Calculated properties

| crystal | system | method | remark | magnitude of the in-plane cation–anion polar displacement at the film center [Å] | magnitude of the out-of-plane cation–anion polar displacement at the film center [Å] |
|---|---|---|---|---|---|
| unsupported (112) nanosheet comprising 8 cationic layers of t-ZrO2 (P42/nmc) | indices for (a, b, c) = (3.6, 3.6, 5.2) Å, 1 HCl(ads) per 37 Å² on each side | r²SCAN+rVV10 | not checked against measurements; it may have no barrier to the lower form; only metastable | 0.036 | 0.001 |
| M-phase (P21/c) Hf0.5Zr0.5O2 (010) film with 6 layers of metal ions and vacuum on both sides | Hf and Zr alternating from plane to plane, clean and uncapped | r²SCAN+rVV10 | not checked against measurements | 0.050 | 0.006 |
| unsupported (100) nanosheet comprising 8 cationic layers of t-HfO2 (P42/nmc) | indices for (a, b, c) = (3.6, 3.6, 5.2) Å, 2 H2O(ads) per 37 Å² on each side | r²SCAN+rVV10 | not checked against measurements | 0.030 | 0.000 |